Ag1 Ca1 I1 S1 (space group R-3m, rhombohedral) by LDA (remark: without LO-TO splitting) → highest optical phonon frequency at Γ 294 cm⁻¹
Cu2 Y1 Zn3 (space group P6/mmm, hexagonal) by HISS → density of states within about 0.2 eV of the Fermi energy 0.360 states/eV per atom
Au2 C2 N2 O1 S1 (space group Pm, monoclinic) by LDA (remark: doubtful: it relaxed to a cell whose proportions differ from the given one's by over 8%) → volume per atom 16.0 Å3/atom
V6Cu3Ag (space group Amm2) by PET-OMat-S (machine-learned potential) → E_f 0.08 eV/atom
HP-Bi2O3, -1.6% (0001) biaxial strain by r2SCAN → unit-cell parameter a 7.678 angstrom, lattice parameter c 6.106 angstrom, mass density 9.927 g/cm^3, mean nearest-neighbour distance 2.124 angstrom, shortest O–neighbor distance in the first coordination shell 2.119 angstrom, distance from oxygen to the furthest atom in its first coordination sphere 2.429 angstrom; vs experiment: unstrained Bi2O3 (α, P21/c): density = 9.2 g/cm³ (directly measured density)
Ag3 Ga1 (space group Pm-3m, cubic) by r2SCAN → density of states within about 0.2 eV of the Fermi energy 0.300 states/eV per atom
Ag1 Zn2 Zr1 (space group P4/mmm, tetragonal) by r2SCAN+SOC → density of states within about 0.2 eV of the Fermi energy 0.519 states/eV per atom, Fermi velocity averaged over the Fermi surface 6.140 10⁵ m/s
ZnHg2Te3 (space group I212121) by r2SCAN+rVV10 (remark: doubtful: it includes the strain energy of another functional's geometry) → E_f -0.19 eV/atom
As3 Ba4 Bi1 Cd2 (space group Cm, monoclinic) by r2SCAN+SOC → volume per atom 34.7 Å3/atom
F6 K1 Ru1 (space group P312, trigonal) by PBEsol → G_Hill 3.61 GPa, VRH-averaged elastic modulus E 9.79 GPa, elastic tensor component C11 12.86 GPa, elastic tensor component C12 8.40 GPa, elastic tensor component C13 11.54 GPa, elastic tensor component C33 22.39 GPa
Br2 Cl6 I3 Sb1 (space group P-1, triclinic), at 4.5 GPa by HSE06+D3(BJ) → lowest optical-branch frequency at the BZ center (negative for an imaginary mode) 61.42 cm⁻¹
Bi1 S2 Sb1 Te1 (space group P2/m, monoclinic) by rVV10 → mean separation ⟨d⟩ between bismuth and its 3 closest neighbors 2.812 angstrom, mean separation ⟨d⟩ between antimony and its 3 closest neighbors 2.723 angstrom